DFT results

Task: estimate the DFT (r2SCAN) result for Hf0.5Zr0.5O2:Gd (Pca2₁, 6.25% cation-site substitution, 1.56% of O sites vacant for charge balance) (zero stress, single Hf15Zr15Gd2O63 SQS cell, homogeneous polarization switching with polar and spacer layers interchanged) (remark: not checked against measurements).
Answer: energy barrier to polarisation reversal, ΔEb 48.1 meV per formula unit, reaction energy of polarization switching, E_final − E_initial, without dopant rearrangement 17.7 meV per formula unit and half the switched polarization along c 46.2 μC cm⁻²

Q: What does DFT (PBEsol) give for ZrO2:Sc (Pca2₁, 6.25% cation-site substitution, 1.56% of O sites vacant for charge balance) (biaxially strained (+1%) (111) film, single Zr30Sc2O63 SQS, coherent polarization reversal through the tetragonal structure) (remark: not checked against measurements)?
A: The energy barrier to polarisation reversal, ΔEb is 29.0 meV per formula unit, the reaction energy of polarization switching, E_final − E_initial, without dopant rearrangement is 5.6 meV per formula unit and the half the switched polarization along c is 48.0 μC cm⁻².

Task: estimate the DFT (r2SCAN) result for polar o-phase (Pca21) HfO2 containing uncompensated O vacancies at a site concentration of 6.25% (polarization flipped uniformly in a stress-free Hf32O60 cell, Pbcm route with oxygen moving to the other side of the cation planes) (remark: not checked against measurements).
Answer: energy barrier to polarisation reversal, ΔEb 134.1 meV per formula unit, reaction energy of polarization switching, E_final − E_initial, without dopant rearrangement 0.0 meV per formula unit and half the switched polarization along c 67.1 μC cm⁻²

Task: estimate the r²SCAN+rVV10 result for wurtzite Al0.75Sc0.25N with In on 12.5% of the cation sites (stress-free, one quasi-random Al30Sc12In6N48 cell, uniform polarization reversal through the layered hexagonal structure) (remark: not checked against measurements).
Answer: energy barrier to polarisation reversal, ΔEb 156.8 meV per formula unit, reaction energy of polarization switching, E_final − E_initial, without dopant rearrangement 7.6 meV per formula unit and half the switched polarization along c 116.2 μC cm⁻²

Task: estimate the HSE06 on r²SCAN+rVV10 geometries result for HfO2:Ba (Pca2₁, 3.12% cation-site substitution, 1.56% of O sites vacant for charge balance) ((001) film under -1% biaxial strain, one quasirandom Hf31BaO63 supercell, lowest of the unconstrained polarization-reversal paths found, 32 f.u. reversed) (remark: not checked against measurements; the path passes a structure below both polar states).
Answer: energy barrier to polarisation reversal, ΔEb 35.8 meV per formula unit

Q: What does DFT (LDA) give for Al0.67Sc0.33N (wurtzite), Ga content 8.33% of cation sites ((0001) film under +3% biaxial strain, one quasirandom Al28Sc16Ga4N48 supercell, lowest of the unconstrained polarization-reversal paths found, 48 f.u. reversed) (remark: not checked against measurements)?
A: The energy barrier to polarisation reversal, ΔEb is 37.3 meV per formula unit.

Task: estimate the r²SCAN+rVV10 result for polar orthorhombic (Pca21) HfO2 with Sr on 3.12% of the cation sites and compensating vacancies on 1.56% of the O sites ((111) film at 0% biaxial strain, one quasi-random Hf31SrO63 cell, uniform polarization reversal with the polar and spacer layers swapping roles) (remark: not checked against measurements; another path to the same state is lower).
Answer: energy barrier to polarisation reversal, ΔEb 92.3 meV per formula unit

Q: What does r²SCAN+rVV10 give for the polar Pca2₁ phase of Hf0.5Zr0.5O2 with 6.25 cat.% In and 6.25 cat.% Ta (cell relaxed to zero stress, single Hf14Zr14In2Ta2O64 SQS, all units switched together via the tetragonal structure) (remark: not checked against measurements)?
A: The energy barrier to polarisation reversal, ΔEb is 59.9 meV per formula unit, the reaction energy of polarization switching, E_final − E_initial, without dopant rearrangement is -1.9 meV per formula unit and the half the switched polarization along c is 53.5 μC cm⁻².

Q: What does DFT (r2SCAN) give for lithium- and zirconium-codoped wurtzite GaN, with 4.17% and 8.33% of cation sites occupied, respectively (stress-free, one Ga42Zr4Li2N48 SQS, homogeneous ferroelectric reversal along the path through the layered-hexagonal nonpolar reference) (remark: not checked against measurements)?
A: The energy barrier to polarisation reversal, ΔEb is 371.2 meV per formula unit, the reaction energy of polarization switching, E_final − E_initial, without dopant rearrangement is -0.3 meV per formula unit and the half the switched polarization along c is 128.3 μC cm⁻².

Q: What does DFT (r2SCAN) give for wurtzite Al0.67Sc0.33N with Mg on 12.5% of the cation sites and compensating vacancies on 4.17% of the N sites (stress-free, one quasi-random Al26Sc16Mg6N46 cell, uniform polarization reversal through the layered hexagonal structure) (remark: not checked against measurements; probably an upper bound)?
A: The energy barrier to polarisation reversal, ΔEb is 29.2 meV per formula unit.

Task: estimate the r²SCAN+rVV10 result for ZnO (wurtzite), Be content 25% of cation sites (stress-free, one Zn36Be12O48 SQS, homogeneous ferroelectric reversal along the path through the layered-hexagonal nonpolar reference) (remark: not checked against measurements).
Answer: energy barrier to polarisation reversal, ΔEb 180.9 meV per formula unit, reaction energy of polarization switching, E_final − E_initial, without dopant rearrangement -3.1 meV per formula unit and half the switched polarization along c 92.6 μC cm⁻²

Q: What does HSE06 on r²SCAN+rVV10 geometries give for polar orthorhombic (Pca21) HfO2 with Si on 6.25% of the cation sites, with the dopants filling adjacent cation planes in turn, normal to the polar phase's c axis (stress-free, Hf30Si2O64 cell, lowest unconstrained path found for polarization reversal in 32 formula units) (remark: not checked against measurements)?
A: The energy barrier to polarisation reversal, ΔEb is 19.5 meV per formula unit.

Task: estimate the DFT (r2SCAN) result for polar orthorhombic (Pca21) ZrO2 with Ca on 3.12% of the cation sites and compensating vacancies on 1.56% of the O sites ((001) film at +2% biaxial strain, one quasi-random Zr31CaO63 cell, uniform polarization reversal with oxygen crossing the cation planes, through Pbcm) (remark: not checked against measurements).
Answer: energy barrier to polarisation reversal, ΔEb 155.4 meV per formula unit, reaction energy of polarization switching, E_final − E_initial, without dopant rearrangement 0.0 meV per formula unit and half the switched polarization along c 70.5 μC cm⁻²

Task: estimate the DFT (r2SCAN) result for polar orthorhombic (Pca21) ZrO2 with Gd on 6.25% of the cation sites, Si on 3.12% of the cation sites and compensating vacancies on 1.56% of the O sites (stress-free, one quasi-random Zr29Gd2SiO63 cell, uniform polarization reversal with oxygen crossing the cation planes, through Pbcm) (remark: not checked against measurements).
Answer: energy barrier to polarisation reversal, ΔEb 134.5 meV per formula unit, reaction energy of polarization switching, E_final − E_initial, without dopant rearrangement 10.7 meV per formula unit and half the switched polarization along c 72.4 μC cm⁻²

Q: What does DFT (PBEsol) give for calcium- and silicon-codoped wurtzite GaN, with 8.33% and 8.33% of cation sites occupied, respectively (σ = 0, Ga40Ca4Si4N48 SQS (one configuration), lowest path found for P reversal of 48 f.u., no constraint on the path) (remark: not checked against measurements)?
A: The energy barrier to polarisation reversal, ΔEb is 90.1 meV per formula unit.

Task: estimate the HSE06 on r²SCAN+rVV10 geometries result for the polar o-phase of Hf0.5Zr0.5O2 (Pca2₁) (fully relaxed, one Hf16Zr16O64 SQS, uniform shift-across (SA) switching path through Pbcm, O passing through the cation planes) (remark: not checked against measurements).
Answer: energy barrier to polarisation reversal, ΔEb 181.5 meV per formula unit

Task: estimate the DFT (PBEsol) result for zinc- and silicon-codoped wurtzite AlN, with 8.33% and 8.33% of cation sites occupied, respectively ((0001) film under -1% biaxial strain, one quasirandom Al40Zn4Si4N48 supercell, lowest of the unconstrained polarization-reversal paths found, 48 f.u. reversed) (remark: not checked against measurements).
Answer: energy barrier to polarisation reversal, ΔEb 91.1 meV per formula unit

Task: estimate the DFT (r2SCAN) result for Pca2₁ ZrO2 with 6.25% Ce on the cation sites ((001) film under +1% biaxial strain, one quasirandom Zr30Ce2O64 supercell, lowest of the unconstrained polarization-reversal paths found, 32 f.u. reversed) (remark: not checked against measurements).
Answer: energy barrier to polarisation reversal, ΔEb 31.4 meV per formula unit

Task: estimate the DFT (r2SCAN) result for Pca2₁ Hf0.5Zr0.5O2 with 6.25% Ce on the cation sites (film orientation (111), biaxial strain +3%, one Hf15Zr15Ce2O64 SQS, switching path: uniform, via Pbcm, oxygen through the cation planes) (remark: not checked against measurements).
Answer: energy barrier to polarisation reversal, ΔEb 181.7 meV per formula unit, reaction energy of polarization switching, E_final − E_initial, without dopant rearrangement -10.6 meV per formula unit and half the switched polarization along c 78.9 μC cm⁻²

Q: What does DFT (LDA) give for Pca2₁ HfO2 with 6.25% Sn on the cation sites (zero stress, single Hf30Sn2O64 SQS cell, homogeneous polarization switching with polar and spacer layers interchanged) (remark: not checked against measurements)?
A: The energy barrier to polarisation reversal, ΔEb is 110.5 meV per formula unit, the reaction energy of polarization switching, E_final − E_initial, without dopant rearrangement is 0.0 meV per formula unit and the half the switched polarization along c is 55.6 μC cm⁻².

Task: estimate the HSE06 on r²SCAN+rVV10 geometries result for GaN (wurtzite), La content 8.33% of cation sites ((0001) film under +3% biaxial strain, one quasirandom Ga44La4N48 supercell, lowest of the unconstrained polarization-reversal paths found, 48 f.u. reversed) (remark: not checked against measurements).
Answer: energy barrier to polarisation reversal, ΔEb 70.8 meV per formula unit

Q: What does r²SCAN+rVV10 give for Hf0.5Zr0.5O2:Gd (Pca2₁, 6.25% cation-site substitution, 1.56% of O sites vacant for charge balance) ((111) film under 0% biaxial strain, one quasirandom Hf15Zr15Gd2O63 supercell, lowest of the unconstrained polarization-reversal paths found, 32 f.u. reversed) (remark: not checked against measurements)?
A: The energy barrier to polarisation reversal, ΔEb is 40.5 meV per formula unit.

Q: What does DFT (r2SCAN) give for wurtzite GaN with Be on 16.7% of the cation sites and Sn on 16.7% of the cation sites (stress-free, one quasi-random Ga32Be8Sn8N48 cell, lowest unconstrained path found for polarization reversal in 48 formula units) (remark: not checked against measurements)?
A: The energy barrier to polarisation reversal, ΔEb is 94.3 meV per formula unit.

Task: estimate the DFT (r2SCAN) result for Pca2₁ Hf0.5Zr0.5O2 with 9.38% Ti on the cation sites (σ = 0, Zr15Hf14Ti3O64 SQS (one configuration), lowest path found for P reversal of 32 f.u., no constraint on the path) (remark: not checked against measurements; may be too low; the saddle is unconfirmed).
Answer: energy barrier to polarisation reversal, ΔEb 29.4 meV per formula unit